First-principles data

r²SCAN+rVV10 gives the band of the O-H stretch of weakly hydrogen-bonded OH bonded to Si (the lower in wavenumber of 2 such; 2 modes per cell) at the reacting site before the step O-H* + SiMe2(NMe2)2 → O-SiMe(NMe2)2* + CH4 on SiO₂(101) (α-cristobalite, 4.9 single silanols/nm²) (supercell cross-section 1.6 nm²) (remark: such values missed their lab check in r2SCAN+rVV10; rough for a hydrogen-bonded group) an anharmonic vibrational frequency in the Morse approximation of 3499 cm^-1.